Computed values

Calculations on Sn4SiGe5 (R3m) with BEEF-vdW yield a density of states within about 0.2 eV of the Fermi energy of 0.104 states/eV per atom.
With HSE06 hybrid DFT, we obtain for Ge₃Se₄O₂ (P1, No. 1) (-2.4% biaxial strain in the (010) plane) a computed minimum direct energy gap of 2.453 eV.